First-principles data

formula & symmetry & system & method & remark & result \\
\hline
Ru & P63/mmc & cleavage through a sheet of Mn on Ru sites in the (0001) plane, 3.95 Mn per nm² or 1 per 4 primitive cells of the plane, neutral cell, cut between atomic planes 2.13 Å apart & r2SCAN & not checked against measurements; r2SCAN probably overstates the clean faces' magnetism & relaxed work of separation (both faces together) 5.38 J/m² \\
OSr & #225 & cleavage on the (110) plane, cut between atomic planes 1.82 Å apart, with Sr and O outermost on both sides & HSE06 on r2SCAN geometries & not checked against measurements & relaxed work of separation (both faces together, in the 1×1 cell) 2.51 J/m² \\
Zr & #194 & cleavage on the (10-10) plane, cut between atomic planes 1.87 Å apart & PBEsol on rescaled r2SCAN geometries & not checked against measurements; may be of another magnetic state & relaxed work of separation (both faces together, in the 1×1 cell) 3.66 J/m²; rigid work of separation (both faces together, unrelaxed) 3.71 J/m²; peak traction (in rigid separation, estimated at r2SCAN's peak opening) 17.7 GPa \\
Cu & #225 & cleavage through a sheet of Mn on Cu sites in the (100) plane, 3.92 Mn per nm² or 1 per 4 primitive cells of the plane, neutral cell, cut between atomic planes 1.79 Å apart & r2SCAN & not checked against measurements & relaxed work of separation (both faces together) 3.39 J/m² \\
ZrS2 & P-3m1 & cleavage on the (10-10) plane, 1T polytype, cut between atomic planes 1.06 Å apart, with S outermost on both sides & optB88-vdW on rescaled r2SCAN+rVV10 geometries & not checked against measurements & relaxed work of separation (both faces together, in the 1×1 cell) 1.538 J/m²; rigid work of separation (both faces together, unrelaxed) 2.03 J/m²; peak traction (in rigid separation, estimated at r2SCAN+rVV10's peak opening) 13.6 GPa \\
BeCu & #221 & cleavage on the (110) plane, cut between atomic planes 1.89 Å apart, with Cu and Be outermost on both sides & r2SCAN & not checked against measurements & relaxed work of separation (both faces together, in the 1×1 cell) 3.89 J/m²; rigid work of separation (both faces together, unrelaxed) 3.91 J/m²; peak traction (in rigid separation) 28.2 GPa; opening at the peak traction 0.6 Å; rigid work of separation per broken bond 0.31 eV \\
Cu$_{3}$Sn & #59 & cleavage on the (100) plane, D0a structure, axes b < c < a, with a stepped cut in a cell of 4.28 × 9.56 Å & r2SCAN & not checked against measurements & relaxed work of separation (both faces together, for the lowest structure found in r2SCAN) 2.20 J/m² \\
Ir & Fm-3m & cleavage through a sheet of P on Ir sites in the (111) plane, 3.91 P per nm² or 1 per 4 primitive cells of the plane, neutral cell, cut between atomic planes 2.22 Å apart & r2SCAN+rVV10 on r2SCAN geometries & not checked against measurements & relaxed work of separation (both faces together) 4.96 J/m² \\
Rh & #225 & cleavage through a sheet of Fe on Rh sites in the (111) plane, 4.0 Fe per nm² or 1 per 4 primitive cells of the plane, neutral cell, cut between atomic planes 2.19 Å apart & PBEsol on rescaled r2SCAN geometries & not checked against measurements & relaxed work of separation (both faces together) 4.91 J/m² \\
Mg & P63/mmc & cleavage on the (10-10) plane, cut between atomic planes 1.83 Å apart & RPBE on rescaled r2SCAN geometries & not checked against measurements & relaxed work of separation (both faces together, in the 1×1 cell) 1.162 J/m²; rigid work of separation (both faces together, unrelaxed) 1.182 J/m²; peak traction (in rigid separation, estimated at r2SCAN's peak opening) 6.67 GPa \\
AsB & #216 & cleavage on the (111) plane, cut between atomic planes 2.07 Å apart, with B outermost on one side and As on the other, reconstructed in a cell of 3.38 × 5.86 Å & r2SCAN & not checked against measurements; may depend on the slab's thickness & relaxed work of separation (both faces together, for the lowest structure found in r2SCAN) 3.47 J/m² \\
Sc & #194 & cleavage on the (11-20) plane, cut between atomic planes 1.67 Å apart & RPBE on rescaled r2SCAN geometries & not checked against measurements & relaxed work of separation (both faces together, in the 1×1 cell) 2.33 J/m²; rigid work of separation (both faces together, unrelaxed) 2.41 J/m²; peak traction (in rigid separation, estimated at r2SCAN's peak opening) 10.6 GPa \\
B$_{2}$Hf & #191 & cleavage on the (10-10) plane, AlB2-type structure, cut between atomic planes 0.91 Å apart, with Hf outermost on one side and B on the other & PBEsol on rescaled r2SCAN geometries & not checked against measurements; may be of another magnetic state & relaxed work of separation (both faces together, in the 1×1 cell) 8.90 J/m²; rigid work of separation (both faces together, unrelaxed) 9.90 J/m²; peak traction (in rigid separation, estimated at r2SCAN's peak opening) 60.7 GPa \\
CrSi$_{2}$ & #180 & cleavage on the (0001) plane, C40 structure, cut between atomic planes 2.10 Å apart, with Cr and Si outermost on both sides & r2SCAN+rVV10 on r2SCAN geometries & not checked against measurements & relaxed work of separation (both faces together, in the 1×1 cell) 4.15 J/m²; rigid work of separation (both faces together, unrelaxed) 4.36 J/m²; peak traction (in rigid separation, estimated at r2SCAN's peak opening) 38.6 GPa \\
Co & P63/mmc & cleavage through a sheet of Ir on Co sites in the (0001) plane, 4.78 Ir per nm² or 1 per 4 primitive cells of the plane, neutral cell, cut between atomic planes 1.98 Å apart & r2SCAN on rescaled PBEsol geometries & not checked against measurements & relaxed work of separation (both faces together) 4.23 J/m² \\
Fe & #229 & cleavage through a sheet of Al on Fe sites in the (100) plane, 3.22 Al per nm² or 1 per 4 primitive cells of the plane, neutral cell, cut between atomic planes 1.39 Å apart & r2SCAN+rVV10 on rescaled PBEsol geometries & not checked against measurements & relaxed work of separation (both faces together) 5.17 J/m² \\
Nb & #229 & cleavage on the (111) plane, cut between atomic planes 0.95 Å apart & PBEsol on rescaled r2SCAN geometries & not checked against measurements; may be of another magnetic state & relaxed work of separation (both faces together, in the 1×1 cell) 5.28 J/m²; rigid work of separation (both faces together, unrelaxed) 5.97 J/m²; peak traction (in rigid separation, estimated at r2SCAN's peak opening) 31.1 GPa \\
AsGa & #216 & cleavage on the (111) plane, cut between atomic planes 2.46 Å apart, with Ga outermost on one side and As on the other & r2SCAN+rVV10 on r2SCAN geometries & not checked against measurements; may depend on the slab's thickness & relaxed work of separation (both faces together, in the 1×1 cell) 2.93 J/m²; rigid work of separation (both faces together, unrelaxed) 2.96 J/m² \\
O$_{2}$Ti & #141 & cleavage on the (001) plane, anatase structure, cut between atomic planes 1.58 Å apart, with O outermost on both sides & r2SCAN+rVV10 on r2SCAN geometries & not checked against measurements & relaxed work of separation (both faces together, in the 1×1 cell) 2.71 J/m²; rigid work of separation (both faces together, unrelaxed) 3.04 J/m²; peak traction (in rigid separation, estimated at r2SCAN's peak opening) 26.3 GPa \\
NiSi & #62 & cleavage on the (100) plane, MnP-type structure, axes b < a < c, cut between atomic planes 0.73 Å apart, with Si outermost on both sides & r2SCAN+rVV10 on r2SCAN geometries & not checked against measurements; may depend on the slab's thickness & relaxed work of separation (both faces together, in the 1×1 cell) 5.26 J/m² \\